Computed values

We ran r²SCAN+rVV10 on rhombohedral Na6GaGe2 in R-3m, No. 166 and found that its energy of formation is -0.1 eV/atom.
When orthorhombic Mg3Ir2P2 (170) in Cmcm, No. 63 is calculated with r²SCAN, the work function is 3.6 eV.
When Y2MnFeO6 in P21/c is calculated with r²SCAN+U, the lowest optical vibration at Γ is 104 cm⁻¹.
When double perovskite strontium nickel tungstate in I4/m, No. 87 is calculated with r²SCAN, the energy of formation is -2.6 eV/atom.
We ran G0W0@HSE06 (with r²SCAN's spin-orbit coupling added) on BaRh2Si9 in C2/c (start: HSE06) and found that its least direct gap by G0W0 from HSE06 with spin-orbit coupling is 0.64 eV and its excess of the least direct gap over the band gap by G0W0 from HSE06 with spin-orbit coupling is 0.20 eV.
We ran r²SCAN on tetragonal SrZnBi2 (118) in I4/mmm, No. 139 and found that its work function is 3.5 eV.
We ran r²SCAN, for the best-conducting or the mean polarisation on hexagonal ScHfSn in P63/mmc, No. 194 (remark: above a zero of ε1 at 1.54 eV that is too damped to count) and found that its energy of the lowest plasmon for the best-conducting or the mean polarisation is 16.01 eV.
We ran r²SCAN+rVV10 with independent particles and HSE06's gap, at long wavelengths on orthorhombic K2NaInSb2 in Cmce, No. 64 and found that its long-wave birefringence by independent particles is 0.208 and its long-wave refractive index by independent particles is 2.92.
We ran perturbation theory (r²SCAN) on cubic CoScTe in F-43m, No. 216 and found that its electronic permittivity, as AMSET was given it is 16.4.
We ran a fit to the RPA's screening (on r²SCAN's bands) on monoclinic lutetium pyrogermanate in C2/m, No. 12 and found that its inverse range of the screening is 1.42 Å⁻¹.
We ran r²SCAN+rVV10 with independent particles and HSE06's gap, where absorption reaches 1 per μm on pyrochlore Mn2In2O7 (remark: by direct transitions alone, 0.99 eV above the indirect gap) and found that its photon energy at which absorption reaches 1 per μm is 3.66 eV.
When tetragonal HfNbN in P4/nmm, No. 129 is calculated with r²SCAN, the shear modulus is 119 GPa and the Young's modulus is 302 GPa.
We ran r²SCAN on monoclinic Mn2GaGe (110) in P21, No. 4 and found that its surface energy is 1.1 J/m2.
When the (001) surface of ScSbTe in Pnma is calculated with r²SCAN, the surface energy is 0.5 J/m2.
When η-carbide-type Ti4Cu2O is calculated with r²SCAN (remark: the magnetic order is undecided), the largest atomic moment is 0.38 μB, the magnetisation is 0.28 T, the size of the spin polarisation at Fermi level is 23 % and the lead of parallel spins over the best other order is 4 meV per magnetic atom.
When LaCrTeO6 in P-31c is calculated with r²SCAN+U (remark: without scattering by spins), the lattice thermal conductivity along a at 300 K by the Boltzmann equation in r2SCAN+U is 8.61 W/(m K), the lattice thermal conductivity along b at 300 K by the Boltzmann equation in r2SCAN+U is 8.61 W/(m K), the lattice thermal conductivity along c at 300 K by the Boltzmann equation in r2SCAN+U is 6.26 W/(m K), the lattice thermal conductivity in its best direction at 300 K by the Boltzmann equation in r2SCAN+U is 8.61 W/(m K) and the mean lattice thermal conductivity with one isotope of each element at 300 K by the Boltzmann equation in r2SCAN+U is 7.88 W/(m K).